At the MACE-MPA-0 (machine-learned potential) level, monoclinic intermetallic Rh3Cu6In2Sn (space group C2/m) shows a transverse wave speed cT in a polycrystalline solid of 2.408 km s⁻¹ and a θD from the mean sound velocity of 328.3 K.
According to GGA-PBEsol, trigonal BaPbBO3Br (space group P3) ((0001) plane strained biaxially by -1.2%) (remark: without LO-TO splitting) has a highest Γ-point phonon frequency of 1217 cm-1.
At the r²SCAN+rVV10 level, CoPtSe4 (space group P2/m) (+1.5% uniaxial strain along [010]) shows a cell volume per atom of 19.2 Å³ per atom.
At the MS0 level, AgHg2TlTe4 (space group I-42m) shows a theoretical band gap of 0.00 eV.